Relaxed structures from a DFT study of Ti on Al's site at the 1/2⟨110⟩ 60° dislocation in Al (Fm-3m)

They can include metastable forms and reference structures, such as a clean host or a free molecule. Learned potentials proposed many of the starting structures, and made any amorphous part.

The defect in the dipole's cell (Al629Ti), relaxed in PBEsol with the first 426 atoms held:
630
Lattice="43.3893 0 -0.7098 1.2841 27.7781 0.7352 0 0 8.5178" pbc="T T T"
Al 20.826 1.059 -0.305
Al 42.283 10.453 -0.291
Al 27.617 3.15 -0.191
Al 22.583 3.271 -0.233
Al 24.313 5.518 -0.17
Al 40.767 8.048 -0.192
Al 32.639 3.179 -0.118
Al 37.671 3.33 -0.068
Al 29.294 5.449 -0.14
Al 34.268 5.519 -0.109
Al 39.254 5.678 -0.104
Al 26.018 7.792 -0.125
Al 30.944 7.769 -0.119
Al 21.109 7.94 -0.125
Al 35.867 7.873 -0.133
Al 22.811 10.21 -0.08
Al 41.154 1.187 -0.003
Al 42.734 3.523 -0.03
Al 2.209 8.272 0.344
Al 3.698 10.674 0.251
Al 0.896 5.864 0.652
Al 2.873 1.386 0.794
Al 4.491 3.717 0.83
Al 44.328 24.488 0.819
Al 40.845 26.63 0.753
Al 42.745 22.14 0.854
Al 8.019 1.49 0.991
Al 42.991 15.171 1.014
Al 23.372 0.953 1.127
Al 18.273 1.177 1.109
Al 13.153 1.408 1.09
Al 9.747 3.768 1.118
Al 6.125 5.994 1.135
Al 41.42 12.756 1.096
Al 25.104 3.194 1.203
Al 20.053 3.373 1.179
Al 14.944 3.61 1.175
Al 21.814 5.596 1.242
Al 43.195 8.152 1.166
Al 39.868 10.345 1.187
Al 30.129 3.143 1.265
Al 35.153 3.246 1.332
Al 26.805 5.466 1.262
Al 31.78 5.468 1.298
Al 36.758 5.592 1.316
Al 16.768 5.804 1.251
Al 41.759 5.77 1.322
Al 11.492 6.012 1.274
Al 28.48 7.762 1.299
Al 33.406 7.808 1.298
Al 23.559 7.853 1.292
Al 18.676 8.045 1.302
Al 38.322 7.954 1.264
Al 13.914 8.303 1.338
Al 25.244 10.131 1.331
Al 38.609 1.086 1.392
Al 40.196 3.424 1.367
Al 9.278 8.399 1.398
Al 20.391 10.314 1.353
Al 15.6 10.571 1.396
Al 22.07 12.585 1.393
Al 17.28 12.84 1.433
Al 10.841 10.766 1.463
Al 12.485 13.056 1.479
Al 18.94 15.113 1.468
Al 14.131 15.335 1.505
Al 9.285 15.421 1.545
Al 15.8 17.611 1.541
Al 2.543 26.828 1.519
Al 4.59 8.361 1.597
Al 6.091 10.733 1.584
Al 7.673 13.087 1.55
Al 4.438 15.35 1.617
Al 1.169 17.57 1.647
Al 6.042 17.709 1.586
Al 10.927 17.733 1.557
Al 2.744 19.945 1.594
Al 17.502 19.881 1.586
Al 12.593 20.028 1.586
Al 7.667 20.05 1.58
Al 19.306 22.127 1.638
Al 4.342 22.299 1.57
Al 14.298 22.302 1.631
Al 9.317 22.37 1.6
Al 5.97 24.639 1.578
Al 7.621 26.969 1.622
Al 2.851 12.971 1.67
Al 21.102 24.333 1.704
Al 16.026 24.549 1.694
Al 10.992 24.67 1.651
Al 12.698 26.944 1.728
Al 1.298 10.569 1.763
Al 17.784 26.762 1.766
Al 1.9 3.621 2.147
Al 0.314 1.288 2.159
Al 3.465 5.945 2.217
Al 43.389 26.731 2.198
Al 5.437 1.463 2.298
Al 43.678 19.864 2.326
Al 7.12 3.751 2.441
Al 43.83 12.869 2.449
Al 20.826 1.059 2.534
Al 15.714 1.298 2.523
Al 10.59 1.477 2.476
Al 42.283 10.453 2.548
Al 27.617 3.15 2.649
Al 22.583 3.271 2.606
Al 17.508 3.488 2.596
Al 12.357 3.721 2.583
Al 40.767 8.048 2.648
Al 32.639 3.179 2.722
Al 29.294 5.449 2.7
Al 24.312 5.518 2.669
Al 34.268 5.519 2.73
Al 19.304 5.694 2.663
Al 39.254 5.678 2.736
Al 14.176 5.92 2.684
Al 8.78 6.023 2.666
Al 26.018 7.792 2.714
Al 30.943 7.769 2.72
Al 21.109 7.94 2.714
Al 35.867 7.873 2.706
Al 16.274 8.166 2.736
Al 41.154 1.187 2.837
Al 37.671 3.33 2.771
Al 42.734 3.523 2.809
Al 11.592 8.408 2.785
Al 22.811 10.21 2.76
Al 17.988 10.436 2.791
Al 13.221 10.698 2.846
Al 19.672 12.708 2.832
Al 6.946 8.365 2.88
Al 8.466 10.761 2.934
Al 14.886 12.964 2.875
Al 10.078 13.096 2.929
Al 16.541 15.235 2.907
Al 11.711 15.399 2.942
Al 18.22 17.507 2.947
Al 5.264 13.044 3.023
Al 6.861 15.402 2.995
Al 3.602 17.651 3.031
Al 8.484 17.739 2.988
Al 13.367 17.689 2.969
Al 19.935 19.776 2.998
Al 5.204 20.01 3.003
Al 15.051 19.967 3.008
Al 10.131 20.057 3.002
Al 1.852 22.226 2.984
Al 6.83 22.35 3.002
Al 11.806 22.353 3.037
Al 3.457 24.572 2.968
Al 8.481 24.676 3.034
Al 5.082 26.911 2.983
Al 3.698 10.674 3.091
Al 2.017 15.271 3.087
Al 16.796 22.224 3.058
Al 18.557 24.448 3.121
Al 13.506 24.626 3.097
Al 10.161 26.978 3.105
Al 2.209 8.272 3.184
Al 20.337 26.644 3.191
Al 15.237 26.868 3.173
Al 0.896 5.864 3.491
Al 2.873 1.386 3.633
Al 40.845 26.63 3.592
Al 4.491 3.717 3.669
Al 42.745 22.14 3.694
Al 44.328 24.488 3.658
Al 8.019 1.49 3.83
Al 18.273 1.177 3.948
Al 13.153 1.408 3.929
Al 41.42 12.756 3.935
Al 42.991 15.171 3.853
Al 23.372 0.953 3.966
Al 25.104 3.194 4.042
Al 20.053 3.373 4.018
Al 14.944 3.61 4.014
Al 9.747 3.768 3.958
Al 6.125 5.994 3.974
Al 43.195 8.152 4.005
Al 39.868 10.345 4.027
Al 30.129 3.143 4.105
Al 26.805 5.466 4.102
Al 31.78 5.468 4.137
Al 21.814 5.596 4.082
Al 16.768 5.804 4.09
Al 11.492 6.012 4.114
Al 28.48 7.762 4.138
Al 33.406 7.808 4.137
Al 23.559 7.853 4.131
Al 18.676 8.045 4.142
Al 38.322 7.954 4.104
Al 38.609 1.086 4.231
Al 35.153 3.246 4.171
Al 40.196 3.424 4.206
Al 36.758 5.592 4.155
Al 41.759 5.77 4.161
Al 13.914 8.303 4.177
Al 9.278 8.399 4.238
Al 25.244 10.131 4.17
Al 20.391 10.314 4.192
Al 15.6 10.571 4.235
Al 22.07 12.585 4.233
Al 10.841 10.766 4.302
Al 17.28 12.84 4.272
Al 12.485 13.056 4.318
Al 18.94 15.113 4.308
Al 14.131 15.335 4.344
Al 4.59 8.361 4.436
Al 6.091 10.733 4.423
Al 7.673 13.087 4.389
Al 9.285 15.421 4.384
Al 15.8 17.611 4.38
Al 6.042 17.709 4.425
Al 10.927 17.733 4.397
Al 2.744 19.945 4.433
Al 17.502 19.881 4.426
Al 12.593 20.028 4.425
Al 7.667 20.05 4.419
Al 4.342 22.299 4.409
Al 9.317 22.37 4.44
Al 5.97 24.639 4.417
Al 2.543 26.828 4.358
Al 2.851 12.971 4.509
Al 4.438 15.35 4.456
Al 1.169 17.57 4.487
Al 19.306 22.127 4.477
Al 14.298 22.302 4.47
Al 21.102 24.333 4.543
Al 16.026 24.549 4.533
Al 10.992 24.67 4.49
Al 7.621 26.969 4.461
Al 1.298 10.569 4.602
Al 17.784 26.762 4.605
Al 12.698 26.944 4.567
Al 0.314 1.288 4.998
Al 1.9 3.621 4.986
Al 43.389 26.731 5.037
Al 5.437 1.463 5.137
Al 3.465 5.945 5.056
Al 43.678 19.864 5.165
Al 10.59 1.477 5.316
Al 7.12 3.751 5.281
Al 43.83 12.869 5.289
Al 20.826 1.059 5.374
Al 15.714 1.298 5.362
Al 22.583 3.271 5.445
Al 17.508 3.488 5.436
Al 12.357 3.721 5.422
Al 42.283 10.453 5.387
Al 27.617 3.15 5.488
Al 29.294 5.449 5.539
Al 24.312 5.518 5.508
Al 19.304 5.694 5.502
Al 14.176 5.92 5.523
Al 8.78 6.023 5.506
Al 35.867 7.873 5.545
Al 40.767 8.048 5.487
Al 32.639 3.179 5.561
Al 37.671 3.33 5.61
Al 42.734 3.523 5.648
Al 34.268 5.519 5.57
Al 39.254 5.678 5.575
Al 26.018 7.792 5.553
Al 30.944 7.769 5.56
Al 21.109 7.94 5.553
Al 16.274 8.166 5.576
Al 11.592 8.408 5.624
Al 22.811 10.21 5.599
Al 17.988 10.436 5.63
Al 41.154 1.187 5.676
Al 6.946 8.365 5.72
Al 13.221 10.698 5.685
Al 19.672 12.708 5.671
Al 14.886 12.964 5.714
Al 16.541 15.235 5.746
Al 8.466 10.761 5.773
Al 10.078 13.096 5.768
Al 6.861 15.402 5.835
Al 11.711 15.399 5.781
Al 18.22 17.507 5.787
Al 8.484 17.739 5.827
Al 13.367 17.689 5.809
Al 19.935 19.776 5.837
Al 5.204 20.01 5.842
Al 15.051 19.967 5.847
Al 10.131 20.057 5.841
Al 1.852 22.226 5.823
Al 6.83 22.35 5.841
Al 3.457 24.572 5.807
Al 5.082 26.911 5.823
Al 3.698 10.674 5.93
Al 5.264 13.044 5.863
Al 2.017 15.271 5.926
Al 3.602 17.651 5.871
Al 16.796 22.224 5.897
Al 11.806 22.353 5.877
Al 13.506 24.626 5.936
Al 8.481 24.676 5.873
Al 10.161 26.978 5.945
Al 2.209 8.272 6.023
Al 18.557 24.448 5.96
Al 20.337 26.644 6.031
Al 15.237 26.868 6.012
Al 0.896 5.864 6.33
Al 40.845 26.63 6.432
Al 2.873 1.386 6.472
Al 4.491 3.717 6.508
Al 42.745 22.14 6.533
Al 44.328 24.488 6.497
Al 8.019 1.49 6.669
Al 42.991 15.171 6.692
Al 23.372 0.953 6.806
Al 18.273 1.177 6.787
Al 13.153 1.408 6.769
Al 9.747 3.768 6.797
Al 6.125 5.994 6.814
Al 43.195 8.152 6.845
Al 41.42 12.756 6.775
Al 30.129 3.143 6.944
Al 25.104 3.194 6.882
Al 20.053 3.373 6.858
Al 14.944 3.61 6.853
Al 26.805 5.466 6.941
Al 21.814 5.596 6.921
Al 16.768 5.804 6.929
Al 38.322 7.954 6.943
Al 39.868 10.345 6.866
Al 35.153 3.246 7.01
Al 40.196 3.424 7.046
Al 31.78 5.468 6.976
Al 36.758 5.592 6.995
Al 41.759 5.77 7
Al 11.493 6.012 6.953
Al 28.48 7.762 6.977
Al 33.406 7.808 6.976
Al 23.559 7.853 6.971
Al 18.676 8.045 6.981
Al 13.914 8.303 7.016
Al 25.244 10.131 7.01
Al 20.391 10.314 7.032
Al 38.609 1.086 7.071
Al 9.278 8.399 7.077
Al 15.6 10.571 7.074
Al 10.841 10.766 7.142
Al 22.07 12.585 7.072
Al 17.28 12.84 7.112
Al 18.94 15.113 7.147
Al 7.673 13.087 7.228
Al 12.485 13.056 7.157
Al 14.131 15.335 7.183
Al 9.285 15.421 7.223
Al 15.8 17.611 7.219
Al 10.927 17.733 7.236
Al 4.342 22.299 7.248
Al 2.543 26.828 7.197
Al 4.59 8.361 7.275
Al 6.091 10.733 7.262
Al 2.851 12.971 7.348
Al 4.438 15.35 7.295
Al 1.169 17.57 7.326
Al 6.042 17.709 7.265
Al 2.744 19.945 7.273
Al 17.502 19.881 7.265
Al 12.593 20.028 7.264
Al 7.667 20.05 7.258
Al 19.306 22.127 7.316
Al 14.298 22.302 7.31
Al 9.317 22.37 7.279
Al 5.97 24.639 7.256
Al 10.992 24.67 7.33
Al 7.621 26.969 7.301
Al 1.298 10.569 7.442
Al 21.102 24.333 7.382
Al 16.026 24.549 7.372
Al 17.784 26.762 7.445
Al 12.698 26.944 7.406
Al 0.314 1.288 7.838
Al 1.9 3.621 7.826
Al 3.465 5.945 7.895
Al 43.389 26.731 7.876
Al 5.437 1.463 7.977
Al 43.678 19.864 8.005
Al 7.12 3.751 8.12
Al 43.83 12.869 8.128
Al 15.714 1.298 8.202
Al 10.59 1.477 8.155
Al 17.508 3.488 8.275
Al 12.357 3.721 8.262
Al 19.304 5.694 8.341
Al 8.78 6.023 8.345
Al 14.176 5.92 8.362
Al 16.274 8.166 8.415
Al 11.592 8.408 8.464
Al 17.988 10.436 8.47
Al 13.221 10.698 8.524
Al 19.672 12.708 8.511
Al 6.946 8.365 8.559
Al 8.466 10.761 8.613
Al 14.886 12.964 8.553
Al 10.078 13.096 8.607
Al 16.541 15.235 8.586
Al 11.711 15.399 8.621
Al 18.22 17.507 8.626
Al 13.367 17.689 8.648
Al 3.457 24.572 8.647
Al 5.264 13.044 8.702
Al 6.861 15.402 8.674
Al 3.602 17.651 8.71
Al 8.484 17.739 8.667
Al 19.935 19.776 8.677
Al 5.204 20.01 8.681
Al 15.051 19.967 8.687
Al 10.131 20.057 8.68
Al 1.852 22.226 8.663
Al 16.796 22.224 8.737
Al 6.83 22.35 8.681
Al 11.806 22.353 8.716
Al 8.481 24.676 8.713
Al 5.082 26.911 8.662
Al 2.017 15.271 8.766
Al 18.557 24.448 8.8
Al 13.506 24.626 8.776
Al 10.161 26.978 8.784
Al 20.337 26.644 8.87
Al 15.237 26.868 8.852
Al 25.911 0.878 -0.275
Al 39.01 12.641 -0.255
Al 30.987 0.85 -0.18
Al 37.441 10.248 -0.182
Al 36.063 0.986 -0.065
Al 27.689 10.09 -0.093
Al 32.569 10.113 -0.121
Al 29.335 12.403 -0.075
Al 34.168 12.48 -0.142
Al 30.944 14.776 -0.069
Al 24.481 12.487 -0.039
Al 26.128 14.765 -0.009
Al 27.781 17.051 0.021
Al 29.351 19.403 0.081
Al 24.712 19.525 0.137
Al 27.134 21.792 0.184
Al 32.436 21.801 0.233
Al 28.865 24.05 0.316
Al 23.666 24.212 0.282
Al 30.58 26.333 0.442
Al 25.457 26.411 0.364
Al 34.08 24.09 0.534
Al 35.726 26.425 0.643
Al 37.689 21.942 0.791
Al 39.249 24.289 0.77
Al 41.24 19.769 0.948
Al 39.723 17.359 1.059
Al 28.446 0.847 1.182
Al 36.588 12.548 1.228
Al 38.176 14.939 1.157
Al 34.905 17.15 1.249
Al 36.407 19.526 1.15
Al 33.523 0.902 1.305
Al 30.13 10.08 1.317
Al 35.006 10.172 1.275
Al 31.753 12.425 1.314
Al 33.345 14.795 1.296
Al 26.903 12.418 1.364
Al 28.531 14.712 1.389
Al 23.726 14.86 1.432
Al 30.139 17.038 1.412
Al 31.68 19.441 1.419
Al 25.397 17.13 1.467
Al 20.626 17.385 1.512
Al 27.045 19.414 1.533
Al 22.341 19.655 1.569
Al 29.736 21.801 1.647
Al 24.415 21.905 1.619
Al 26.244 24.101 1.71
Al 31.454 24.055 1.801
Al 28.012 26.348 1.807
Al 22.893 26.524 1.775
Al 35.065 21.86 1.929
Al 33.155 26.354 1.954
Al 36.685 24.18 2.123
Al 38.287 26.522 2.132
Al 41.799 24.394 2.22
Al 40.236 22.047 2.26
Al 42.138 17.472 2.408
Al 38.813 19.658 2.443
Al 40.582 15.058 2.502
Al 25.912 0.875 2.566
Al 39.008 12.643 2.583
Al 37.31 17.24 2.557
Al 30.988 0.851 2.66
Al 27.687 10.088 2.747
Al 32.569 10.117 2.722
Al 37.442 10.246 2.657
Al 34.169 12.483 2.699
Al 35.755 14.856 2.652
Al 36.063 0.987 2.775
Al 29.33 12.397 2.767
Al 24.481 12.487 2.799
Al 30.941 14.724 2.777
Al 26.124 14.763 2.834
Al 32.503 17.12 2.772
Al 34.014 19.476 2.784
Al 21.334 14.98 2.87
Al 27.765 17.039 2.859
Al 23.014 17.25 2.912
Al 29.378 19.394 2.912
Al 24.706 19.522 2.971
Al 27.055 21.808 3.024
Al 32.42 21.808 3.065
Al 21.84 22.016 3.051
Al 23.66 24.215 3.124
Al 28.836 24.06 3.156
Al 25.453 26.411 3.206
Al 30.579 26.335 3.279
Al 34.077 24.096 3.368
Al 35.722 26.419 3.481
Al 37.696 21.945 3.627
Al 39.256 24.291 3.61
Al 41.238 19.767 3.786
Al 39.722 17.36 3.893
Al 28.446 0.846 4.021
Al 38.171 14.941 3.995
Al 36.411 19.532 3.986
Al 33.524 0.902 4.143
Al 35.006 10.171 4.115
Al 36.59 12.546 4.064
Al 33.348 14.791 4.143
Al 34.892 17.163 4.107
Al 30.13 10.079 4.158
Al 26.903 12.42 4.207
Al 31.753 12.421 4.163
Al 28.533 14.713 4.229
Al 30.142 17.047 4.23
Al 23.727 14.859 4.274
Al 25.397 17.13 4.308
Al 31.663 19.501 4.339
Al 20.625 17.386 4.352
Al 27.048 19.413 4.36
Al 22.341 19.655 4.407
Al 29.769 21.796 4.441
Al 24.414 21.905 4.463
Al 26.252 24.092 4.556
Al 31.459 24.055 4.642
Al 22.896 26.524 4.615
Al 28.012 26.344 4.654
Al 35.086 21.874 4.767
Al 33.156 26.344 4.798
Al 36.685 24.178 4.964
Al 38.29 26.523 4.969
Al 40.235 22.046 5.096
Al 41.799 24.393 5.061
Al 42.134 17.472 5.245
Al 40.583 15.056 5.341
Al 38.814 19.657 5.28
Al 25.91 0.878 5.405
Al 39.009 12.641 5.422
Al 37.325 17.233 5.389
Al 30.986 0.843 5.5
Al 37.441 10.247 5.497
Al 34.17 12.476 5.541
Al 35.767 14.842 5.488
Al 36.064 0.985 5.614
Al 27.689 10.09 5.585
Al 32.569 10.112 5.563
Al 29.334 12.401 5.609
Al 24.482 12.486 5.639
Al 30.945 14.773 5.619
Al 32.507 17.174 5.629
Al 34.018 19.507 5.641
Al 26.127 14.766 5.676
Al 21.332 14.982 5.71
Al 27.783 17.049 5.695
Al 23.018 17.255 5.752
Al 29.346 19.415 5.761
Al 24.714 19.525 5.805
Al 27.144 21.79 5.864
Al 32.453 21.826 5.907
Al 21.839 22.017 5.892
Al 28.879 24.034 6.001
Al 23.667 24.211 5.966
Al 25.46 26.407 6.047
Al 30.579 26.329 6.114
Al 34.086 24.081 6.223
Al 35.73 26.422 6.317
Al 39.254 24.293 6.449
Al 37.716 21.949 6.463
Al 41.237 19.769 6.625
Al 39.725 17.357 6.734
Al 38.182 14.936 6.833
Al 36.427 19.521 6.825
Al 28.448 0.841 6.86
Al 36.593 12.545 6.906
Al 34.937 17.135 6.917
Al 33.528 0.906 6.982
Al 30.132 10.081 6.995
Al 35.008 10.168 6.954
Al 26.905 12.425 7.045
Al 31.753 12.447 6.998
Al 33.35 14.817 6.981
Al 28.541 14.728 7.068
Al 23.725 14.859 7.112
Al 25.399 17.123 7.146
Al 30.16 17.126 7.084
Ti 31.664 19.532 7.149
Al 20.627 17.386 7.191
Al 27.018 19.402 7.209
Al 22.348 19.656 7.247
Al 29.871 21.777 7.304
Al 24.432 21.901 7.3
Al 26.272 24.083 7.391
Al 31.481 24.098 7.489
Al 28.019 26.343 7.489
Al 22.896 26.523 7.455
Al 35.147 21.882 7.635
Al 33.172 26.354 7.636
Al 36.695 24.193 7.803
Al 38.294 26.528 7.809
Al 40.229 22.046 7.939
Al 41.797 24.392 7.899
Al 42.134 17.472 8.085
Al 38.811 19.657 8.124
Al 40.585 15.056 8.182
Al 37.332 17.227 8.236
Al 35.771 14.843 8.329
Al 32.519 17.157 8.426
Al 34.044 19.468 8.419
Al 21.332 14.982 8.549
Al 23.019 17.254 8.591
Al 21.839 22.017 8.729
